First-principles data

1. amorphous Sn0.15Ge0.13Sb0.22Se0.5: r2SCAN with HSE06's shift (remark: a learned potential made the glass; this method failed a lab check: Tauc gap, between like materials) computed Tauc gap 0.624 eV
2. amorphous Ge0.24Sb0.41Te0.35: r2SCAN with HSE06's shift (remark: a learned potential made the glass; this method failed a lab check: Tauc gap, between like materials) computed Tauc gap 0.257 eV
3. amorphous Al0.76Nb0.24O1.74: r2SCAN with HSE06's shift (remark: a learned potential made the glass) computed Tauc gap 4.31 eV, refractive index at 633 nm 1.850
4. amorphous Ta0.48Ti0.26W0.26O2.5: r2SCAN with HSE06's shift (remark: a learned potential made the glass) computed Tauc gap 4.13 eV, refractive index at 633 nm 2.103
5. amorphous HfZrOxNy (Hf:Zr = 62:38, O:N = 53:47): r2SCAN with HSE06's shift (remark: a learned potential made the glass) computed Tauc gap 2.92 eV, refractive index at 633 nm 2.512
6. amorphous Ge0.29Sb0.05Te0.59Se0.07: r2SCAN with HSE06's shift (remark: a learned potential made the glass; this method failed a lab check: Tauc gap, between like materials) computed Tauc gap 0.487 eV
7. amorphous Ge0.12As0.3Te0.26S0.32: r2SCAN with HSE06's shift (remark: a learned potential made the glass; this method failed a lab check: Tauc gap, between like materials) computed Tauc gap 1.01 eV
8. amorphous SiCaOxNy (Si:Ca = 73:27, O:N = 83:17): r2SCAN with HSE06's shift (remark: a learned potential made the glass) computed Tauc gap 5.78 eV, refractive index at 633 nm 1.643
9. amorphous La0.52Ti0.31Hf0.17O1.74: r2SCAN with HSE06's shift (remark: a learned potential made the glass) computed Tauc gap 4.72 eV, refractive index at 633 nm 2.110
10. amorphous Sn0.46Zn0.32In0.22O1.57: r2SCAN with HSE06's shift (remark: a learned potential made the glass) computed Tauc gap 2.13 eV, refractive index at 633 nm 2.098
11. amorphous Ta0.78Al0.22O2.28: r2SCAN with HSE06's shift (remark: a learned potential made the glass) computed Tauc gap 4.71 eV, refractive index at 633 nm 2.029
12. amorphous Al63B37 oxynitride with 32% N: r2SCAN with HSE06's shift (remark: a learned potential made the glass) computed Tauc gap 5.38 eV, refractive index at 633 nm 1.747
13. amorphous In0.53Al0.3Ga0.11Si0.06O1.53: r2SCAN with HSE06's shift (remark: a learned potential made the glass) computed Tauc gap 2.93 eV, refractive index at 633 nm 1.924
14. amorphous In0.43Ge0.3Zn0.27O1.515: r2SCAN with HSE06's shift (remark: a learned potential made the glass) computed Tauc gap 2.43 eV, refractive index at 633 nm 2.000
15. amorphous Ga30Ge27Te35Se8: r2SCAN with HSE06's shift (remark: a learned potential made the glass; this method failed a lab check: Tauc gap, between like materials) computed Tauc gap 0.771 eV
16. amorphous Al0.68Mg0.18P0.14O1.55: r2SCAN with HSE06's shift (remark: a learned potential made the glass) computed Tauc gap 5.81 eV, refractive index at 633 nm 1.630
17. amorphous Ta0.81Ti0.13Pb0.06O2.345: r2SCAN with HSE06's shift (remark: a learned potential made the glass) computed Tauc gap 4.34 eV, refractive index at 633 nm 2.133
18. amorphous ZrSiHfOxNy (Zr:Si:Hf = 64:20:16, O:N = 85:15): r2SCAN with HSE06's shift (remark: a learned potential made the glass) computed Tauc gap 4.11 eV, refractive index at 633 nm 2.164
19. amorphous Nb0.48Hf0.26Y0.2Zr0.06O2.14: r2SCAN with HSE06's shift (remark: a learned potential made the glass) computed Tauc gap 4.50 eV, refractive index at 633 nm 2.121
20. amorphous La0.72Sr0.28O1.36: r2SCAN with HSE06's shift (remark: a learned potential made the glass) computed Tauc gap 4.67 eV, refractive index at 633 nm 2.005
21. amorphous Si0.6B0.23Na0.17O1.63: r2SCAN with HSE06's shift (remark: a learned potential made the glass) computed Tauc gap 6.96 eV, refractive index at 633 nm 1.481
22. amorphous Zr0.67Hf0.33O2: r2SCAN with HSE06's shift (remark: a learned potential made the glass) computed Tauc gap 5.19 eV, refractive index at 633 nm 2.173
23. amorphous Ga0.12Ge0.25Te0.42Se0.21: r2SCAN with HSE06's shift (remark: a learned potential made the glass; this method failed a lab check: Tauc gap, between like materials) computed Tauc gap 0.700 eV
24. amorphous HfScAlOxNy (Hf:Sc:Al = 58:30:12, O:N = 57:43): r2SCAN with HSE06's shift (remark: a learned potential made the glass) computed Tauc gap 3.43 eV, refractive index at 633 nm 2.362